Q: What does PBEsol+DMFT give for AgRuNb2 (P4/mmm, tetragonal)?
A: The largest persistent d-electron local moment in the paramagnet is 0.125 μ_B, the highest instantaneous on-site magnetic moment of the d electrons is 1.743 μ_B and the quasiparticle mass enhancement factor m*/mb is 1.144.

Task: estimate the LDA+U result for AgNi4Nd (F-43m, cubic) (remark: doubtful: the run may have ended in a false, metastable or unconverged electronic or spin state).
Answer: density of states within about 0.2 eV of the Fermi energy 2.554 states/eV per atom, spin polarization near the Fermi level 81.48 % and highest spin magnetic moment among all atomic sites 2.978 μ_B

Q: What does rev-vdW-DF2 give for Sn2Mo2SSe7 (P3m1) (on the lattice of Ti2Mo2SSe7)?
A: The density of states within about 0.4 eV of the Fermi energy is 0.349 states/eV per atom.

Task: estimate the revPBE0 result for CdZn3Se2Te2 (Cm) (+1.2% biaxial strain in the (001) plane).
Answer: calculated minimum direct band gap 2.156 eV